Task: estimate the DFT-HSE06 result for Zn3S2Se [R3m, no. 160].
Answer: computed direct gap E_g,dir 2.778 eV